Calculated properties

W [Pm-3n], bound vacancy–helium pair, lowest-energy W site, He coordinated by 14 W | PBEsol on rescaled r2SCAN geometries (remark: not checked against measurements) | E<sub>b</sub> of interstitial He to the vacancy (no ZPE, E<sub>b</sub> > 0 for attraction): 3.78 eV | trapping energy of interstitial helium at the vacancy (positive if trapping is favourable, including r2SCAN zero-point energy): 3.79 eV
zirconium silicide (ZrSi<sub>2</sub>) [Cmcm], one He atom captured by the Zr monovacancy, He at a site neighboring 10 Si | PBEsol on rescaled r2SCAN geometries (remark: not checked against measurements) | E<sub>b</sub> of interstitial He to the vacancy (no ZPE, E<sub>b</sub> > 0 for attraction): 2.22 eV | trapping energy of interstitial helium at the vacancy (positive if trapping is favourable, including r2SCAN zero-point energy): 2.26 eV